Simulation summary

* monoclinic Ca₂Fe₇O₁₁ (calcium iron oxide) (C2/m, monoclinic): a test of r2SCAN+U's magnetic order (no splitting calculated) mean altermagnetic splitting in HSE06 0.000 eV
* cubic Sr₂AuSb (strontium gold antimonide) (Fm3̄m, cubic): r2SCAN density 6.68 g/cm³, energy above competing phases 18 meV/atom, cohesive energy 3.46 eV/atom